Formula & Symmetry & Case & Theory & Remark & Result \\
\hline
tetragonal Sc$_2$MnS$_4$Cl$_2$ & I4/mmm & +0.75% [110]/[001] shear strain & PBE & - & density of states within about 0.2 eV of the Fermi energy 0.529 states/eV per atom; largest on-site spin moment 3.281 μ_B; energy difference ΔE with respect to the unstrained lattice 0.027 meV per atom; shear component of the stress tensor 0.059 GPa \\
CsKPdBr4 & Pmmm & +4.5% shear strain between [100] and [010] & HSE06 & - & calculated VBM–CBM gap 2.57 eV \\
orthorhombic Si$_3$GeSn$_2$ & Imm2 & - & SCAN & - & density of states within about 0.2 eV of the Fermi energy 0.046 states/eV per atom \\
AgCuCoSn & F-43m & at 5 GPa & WC & doubtful & net spin moment 0.07 μ_B/atom \\